Calculated properties

| compound | system | functional | remark | nuclear quadrupole coupling constant C_Q of ¹⁷O [MHz] |
|---|---|---|---|---|
| amorphous InGaZnO4 of low density (5.53 g/cm³) | O atom (bonded to 1 In, 1 Ga and 2 Zn at 1.83 to 2.49 Å), defect-free, quenched sample 6 | HSE06 on r2SCAN geometries | such values missed their lab check; a learned potential made the glass | 4.21 |